First-principles data

## CoZn3Br8, nanosheet
PET-OMat-S (machine-learned potential) results
remark: doubtful: the cell and its end members may not have kept one structure
mixing energy relative to isostructural CoBr2 and ZnBr2 sheets: -1.983 meV/atom